Calculated properties

Compound; Symmetry; Case; Theory; Remark; E_surf [J/m²]; observed
FeTeS; Pmn21; (010) surface, 9.7 Å film; DFT-r2SCAN; doubtful; 1.39; -
zinc-blende ZnS; F-43m; (110) surface, 17.1 Å film; PET-MAD-S 1.6 (machine-learned potential); -; 0.54; -
Ba2CuO3; Immm, No. 71; (001) surface plane, 6.5 Å thin film; DFT-PBEsol; -; 0.45; -
MnTe; P63/mmc, No. 194; (11-20) surface plane, 6.3 Å thin film; PET-OMat-S (machine-learned potential); not the ground state; 0.48; -
fluorite-type CoSi2; Fm-3m, No. 225; (110) surface plane, 7.5 Å thin film; DFT-PBEsol; -; 2.00; -
YSc2In2N5; C2/m, No. 12; (100) surface plane, 9.5 Å thin film; SevenNet-0 (machine-learned potential); -; 1.56; -
Al2Ru; Fm-3m, No. 225; (110) surface plane, 6.1 Å thin film; DFT (LDA); -; 1.71; -
β-Ge3N4; P63/m, No. 176; (0001) surface plane, 4.6 Å thin film; CHGNet 0.3.0+D3(BJ) (machine-learned potential); -; 1.66; -
W2Mo; C2/m, No. 12; (100) surface plane, 9.5 Å thin film; DFT-r2SCAN; doubtful: it includes the strain energy of another functional's geometry; 3.94; -
hcp Ni; P63/mmc; (10-10) surface, 10.6 Å film; PET-OMat-S (machine-learned potential); -; 2.06; Ni (fcc, Fm-3m): mean surface energy = 1.8 J/m²
hexagonal TaSi2; -; (11-20) surface plane, 8.7 Å thin film; DFT-PBEsol; -; 2.33; -
CoAs2; P21/c, No. 14; (010) surface plane, 11.6 Å thin film; DFT-PBEsol; -; 1.49; -
MoNi; P4/mmm, No. 123; (110) surface plane, 5.5 Å thin film; DFT-PBEsol; -; 2.99; -
ordered Hf0.5Zr0.5Si; Pmc21, No. 26; (010) surface plane, 10.5 Å thin film; DFT-r2SCAN; doubtful: it includes the strain energy of another functional's geometry; 2.39; -
rocksalt RbF; Fm-3m, No. 225; (001) surface plane, 17.2 Å thin film; PBE+D3(BJ); doubtful: it includes the strain energy of another functional's geometry; 0.27; -
NbW3; Cmmm, No. 65; (010) surface plane, 9.0 Å thin film; PET-OMat-S (machine-learned potential); -; 2.96; -